BiGeTe3 in R-3, temperature: 900, bands: hse06, carriers: holes, doping: 19 by AMSET without the carriers' screening of phonons (r2SCAN's bands fitted to HSE06's, with spin-orbit coupling) -> rate at which polar phonons scatter holes in the pure crystal at 900 K 150.4 per ps